crystal & symmetry & system & theory & result \\
\hline
Fe9Se7S & F-43m & - & SevenNet-l3i5 (machine-learned potential) & volume 16.1 Å³/atom \\
ScWN3 & P21/m & (001) surface, 15.0 Å film & HSE06 & electron affinity 3.34 eV \\